Simulation summary

Q: What does r²SCAN give for monoclinic CoRhSn4 (space group C2/c)?
A: The calculated band gap with SOC is 0.00 eV.